coincidence interface of Cu(111) with Ta-terminated rock-salt TaN(111), domain-matched at 13:9 surface unit cells, 13.9° twist, TaN carrying strains of -2.3% and -2.3% | r²SCAN (remark: an idealized interface; the partner has distorted) | shortest Cu-N distance across the interface 3.46 Å | shortest Cu-Ta distance across the interface 2.46 Å